DFT results

Crystal & Space group & Case & Theory & Remark & Relative energy taking the P$\bar{6}$m2 atomic ordering with 25% unlike-species pairs as zero [meV/atom] \\
\hline
TaNbN$_2$ & P$\bar{6}$m2 & ordering with P$\bar{6}$m2 symmetry, 62% of pairs unlike & rev-vdW-DF2 & doubtful: it includes the strain energy of another functional's geometry & 1.611 \\
HfZrN$_2$ & P$\bar{6}$m2 & ordering with P$\bar{6}$m2 symmetry, 50% of pairs unlike & PET-OMAD-S (machine-learned potential) & - & -2.898 \\
TaNbC$_2$ & Pmm2 & - & rev-vdW-DF2 & doubtful: it includes the strain energy of another functional's geometry & 0.307 \\